Simulation summary

Calculations on a surface Zr atom (bonded to 6 O, and to N of the adsorbate; 1.5 Å below the adsorbate-free surface's top heavy atom) beside the adsorbed product of the step O-Hf(NEtMe)3* + H2O → O-Hf(NEtMe)2(OH)* + HNEtMe (earlier: Hf(NEtMe)4 binds at O-H and loses NEtMe as HNEtMe) on surface-hydroxylated m-ZrO2(-111) (4.5 OH_br/nm²) (coverage 0.75 per nm²) with PBEsol ΔSCF on r2SCAN+rVV10 geometries (remark: its lab check passed, but had no case like this; its calibration, in a metal, may not carry over; the product may have lower forms; less sure for a transition metal in a compound) yield a core-level Zr 3d5/2 binding energy (from the vacuum level of the adsorbate-free surface, calibrated to one measured line) of 185.72 eV.